First-principles data

We ran r²SCAN+rVV10 on the (100) surface of orthorhombic ordered PtGe0.5Si0.5 (Pmma, #51) (7.3 Å thick film) (remark: doubtful: it includes the strain energy of another functional's geometry) and found that its surface energy is 0.97 J/m2.
When the (10-10) surface of CaPtGe (P-62m) (6.1 Å film) is calculated with DFT (r2SCAN), the surface energy is 1.00 J/m2.
We ran PET-OMat-S (machine-learned potential) on the (110) surface of cubic Cr1 Mn1 Si1 V1 (F-43m, #216) (6.0 Å thick film) and found that its surface energy is 2.32 J/m2.
When the (010) surface of alpha-Li2IrO3 (12.6 Å thick film) is calculated with DFT (r2SCAN), the surface energy is 2.61 J/m2.
When the (10-10) surface of hexagonal Au1 In1 Sc1 (P6_3/mmc, #194) (12.4 Å thick film) is calculated with PET-OMat-S (machine-learned potential), the surface energy is 1.12 J/m2.
When the (010) surface of orthorhombic In5 La1 Rh6 (Cmmm, #65) (20.4 Å thick film) is calculated with HISS (remark: doubtful: it includes the strain energy of another functional's geometry), the surface energy is 1.50 J/m2.
When the (110) surface of fcc Zr (7.9 Å thick film) is calculated with HISS (remark: doubtful: it includes the strain energy of another functional's geometry), the surface energy is 1.77 J/m2. Experiment gives Zr (α (hcp), P63/mmc) a mean surface energy of 1.9 J/m².
We ran DFT (PBEsol) on the (10-10) surface of trigonal Co3 Hf1 Zr2 (P-3m1, #164) (11.5 Å thick film) and found that its surface energy is 2.02 J/m2.
When the (10-10) surface of Hf2TlC MAX phase (11.5 Å thick film) is calculated with PET-OMAD-S (machine-learned potential), the surface energy is 2.15 J/m2.
When the (100) surface of orthorhombic Ge2 La3 Ni2 (Immm, #71) (8.5 Å thick film) is calculated with SevenNet-l3i5 (machine-learned potential), the surface energy is 0.86 J/m2.
We ran DFT (r2SCAN) on the (100) surface of tetragonal In1 La1 Sc1 (P4/nmm, #129) (9.4 Å thick film) (remark: doubtful: the cells may differ in a second way, such as a distortion that only some of them made, so their differences needn't come from the stated change) and found that its surface energy is 1.05 J/m2.
We ran PET-MAD-S 1.6+D3(BJ) (machine-learned potential) on the (110) surface of YScIn2N4 (P4mm) (11.7 Å film) and found that its surface energy is 1.25 J/m2.
We ran DFT (PBEsol) on the (10-10) surface of trigonal La3 S1 Sb2 (P-3m1, #164) (3.8 Å thick film) and found that its surface energy is 1.26 J/m2.
We ran DFT (LDA) on the (100) surface of tetragonal Mo1 Sc2 Si2 (P4/mbm, #127) (6.7 Å thick film) (remark: doubtful: it includes the strain energy of another functional's geometry) and found that its surface energy is 2.51 J/m2.
We ran vdW-DF on the (11-20) surface of hexagonal La1 Ni4 Sn2 Y1 (P-6m2, #187) (4.3 Å thick film) (remark: doubtful: it includes the strain energy of another functional's geometry) and found that its surface energy is 1.21 J/m2.
When the (0001) surface of hexagonal Mo1 Ni3 Pt3 (P6_3/m, #176) (8.6 Å thick film) is calculated with SevenNet-l3i5 (machine-learned potential), the surface energy is 1.68 J/m2.